Computed values

a shorted capacitor of wurtzite Al0.67Sc0.33N (0001) between N-ended HfN(111) electrodes, 8 cation planes thick, ordered alloy with zigzag chains of the rarer cation, rock-salt HfN strained to fit the film, abrupt single-domain model, planes counted from the interface that the polarization points away from | r2SCAN+rVV10 (remark: not checked against measurements; an electrode reconstructed) | cation ⟨q_Bader⟩ in cation layer 7: 2.23 e | cation ⟨q_Bader⟩ in cation layer 8: 2.24 e
Sr-Sn compound Sr3Sn5 (space group Cmcm), r2SCAN structure, axes b < a < c | r2SCAN + spin-orbit coupling | ρ₀λ product along a (constant mean free path approximation): 49.5 ×10⁻¹⁶ Ω m² | ρλ along the b axis at constant λ: 28.5 ×10⁻¹⁶ Ω m² | ρλ along the c axis at constant λ: 30.2 ×10⁻¹⁶ Ω m² | ρ_0λ from the directionally averaged conductivity in the constant-mean-free-path approximation: 34.0 ×10⁻¹⁶ Ω m²
zinc- and hafnium-codoped wurtzite AlN, with 8.33% and 8.33% of cation sites occupied, respectively, (0001) film at +2% biaxial strain, one quasi-random Al40Zn4Hf4N48 cell, single domain | PBEsol (remark: not checked against measurements) | e33: 2.37 C/m² | e31: -0.59 C/m² | e15: -0.20 C/m² | effective piezoelectric stress coefficient e31,f of a clamped film: -1.68 C/m²
IGZO (space group P2/m), O_i, Ga and Zn ordered in rows, charge 0, C1 but nearly Cs symmetry | HSE06 at r2SCAN's lattice | O–O bond length at the defect: 1.418 Å
C54 TiSi2 (space group Fddd), Nb on Ti's site | RPBE (remark: not checked against measurements) | algebraically smallest eigenvalue of P_ij, the elastic dipole tensor (positive if the crystal expands): 1.0 eV | median of the three elastic dipole tensor eigenvalues (positive when the crystal tends to expand): 1.0 eV | largest principal value of the elastic dipole tensor (positive for lattice expansion): 1.6 eV
a single Cu adatom at a B step (with a triangular microfacet), with Ta in every second site of its edge, of Cu(111) | transition-state theory on PBEsol with r2SCAN+rVV10's prefactor (remark: the same calculation in r2SCAN+rVV10 missed its lab check on barriers; the adatom is metastable, as it's lower once it enters or rearranges the surface; the added element's arrangement is assumed; the prefactor is assumed, and may be tenfold off; only a scale, as the barrier is under 3 kT) | single-path rate of adatom descent at the step via atomic exchange at 250 °C: 1.8e+11 s⁻¹ | single-path rate of adatom descent at the step via atomic exchange at 400 °C: 3.1e+11 s⁻¹
In-Ga-Zn oxide (amorphous, 4:2:3 metal atomic ratio), O atom (of a hydroxyl; neighbours Zn at 1.97 Å (which has 4 O), In at 2.11 Å (5 O); H at 0.967 Å; 0.97 Å from the defect) at interstitial H (charge +1; as a hydroxyl; nearest metals Zn at 2.5 Å, In at 2.6 Å, Ga at 2.6 Å, In at 3.3 Å and Ga at 3.4 Å) | LAK ΔSCF on r2SCAN geometries (remark: a learned potential made the glass; includes a lasting rearrangement of the glass; without the cell's charged background, about 0.2 eV higher per unit of positive charge) | O 1s binding energy relative to the average for oxygen in the defect-free film: 1.42 eV
aqueous conversion of [Ba(C3H2O4)(H2O)6] (distorted dodecahedral, singlet, ligand bound by 2 carboxyl O) to [Ba(C3H2O4)(H2O)7] (square antiprismatic, singlet, ligand bound by 1 carboxyl O), balanced by liquid water; ligand, in any protonation state: malonate | LC-ωPBE-D3(BJ)/SMD//B3LYP-D4 with no outer waters (remark: not checked against measurements) | standard Gibbs energy difference (products − reactants) at 25 °C: 8.7 kJ mol⁻¹
amorphous Si3N4 surface with 4.3 NH2 nm⁻² and 4.3 NH nm⁻², reaction C2H2N3* + H2 → triazole + H* at a full inhibitor layer of 1,2,4-triazole (bound by triazole + NH2* → C2H2N3* + NH3; 3.4 per nm²), 1.16 nm² cell | HSE06-D3(BJ)//r2SCAN+rVV10 (remark: r2SCAN+rVV10 missed its lab check on layers' densities and losses; its edge-sharing tetrahedra may be unusually reactive; one patch of a glass that a learned potential made; the slab has a lower form) | surface reaction barrier starting from the adsorbed state: 3.20 eV | ΔE_TS (vs. separated reactants): 3.08 eV | overall reaction energy, separated reactants to separated products: 0.88 eV
rupture of the Al–O linkage of Al(OH)2(H2O)–OSi(OH)3 (a molecular model of aluminum silicate) on reaction with NH3 in water, 3 further explicit waters, etchant at 1 mol/L, a path on which the metal first binds the new group | r2SCAN-D4/SMD//B3LYP-D4 (remark: this method missed its lab check; the change with temperature is unreliable; the metal has fewer neighbors than in many solids, so may react far more easily than its film; the metal may hold too few waters; ωB97M-V's barriers on metals are below measured ones; forms with a further bridge, which can be much lower, were left out) | log10(k_Eyring/s⁻¹) per bond at 80 °C with 1 mol/L etchant: 5.2
m-hafnium oxide, (H_i–F_i) defect complex, in its lowest form at each charge | HSE06 (remark: not checked against measurements) | (1+/0) level relative to the valence band maximum: 0.94 eV | pressure coefficient of ε(+1/0) − E_V: 16 meV/GPa | pressure coefficient of the energy separation from the (+1/0) level up to the CBM: -15 meV/GPa
clean (0001) facet of Ru, reaction HfCl4 → HfCl3* + Cl* at a full inhibitor layer of diethyl disulfide (bound by Et2S2 → 2 C2H5S*; 2.5 per nm²), less one molecule per cell,, 1.57 nm² cell | rev-vdW-DF2//r2SCAN+rVV10 (remark: not checked against measurements; the inhibitors move aside, over an unknown barrier) | reaction energy before product desorption, relative to the separated reactants: -2.59 eV